Computed values

Compound; Case; Theory; Remark; Result
Zr(Hf) substitutional point defect at the 180° domain wall with (010) wall plane in FE orthorhombic Pca2_1 HfO₂; tetragonal pattern kept, polar layers in register, +1% biaxial strain across the polar axis, charge 0, defect at (0, 0, 0) of the non-polar parent cell, one defect per 53 Å² of wall, wall moving with O staying in its cation tetrahedron; LDA on r²SCAN+rVV10 geometries; "not checked against measurements; may be far too low, as this method favours a form midway through the step"; "E_a for the wall step through the defect, easier direction 0.211 eV; energy barrier for the domain wall to step through the defect in the harder direction 0.241 eV; domain-wall motion barrier without the defect, for the same wall area 0.255 eV"
B substituting for Zn at the 180° domain wall on (213̄0) in wurtzite ZnO; an IDB* broken by a kink at every 2.5 cells, which steps forward by shifting these kinks along, carrying one defect of charge +1 on every 89 Å² of wall; PBEsol on r²SCAN+rVV10 geometries; "not checked against measurements; uncorrected for its images' field, which can attract the wall"; "E_a for the wall step through the defect, easier direction 0.524 eV; energy barrier for the domain wall to step through the defect in the harder direction 0.534 eV; overall migration barrier of the domain wall past the defect in the easier direction 0.677 eV; overall barrier to wall passage through the defect, higher-barrier direction 0.678 eV"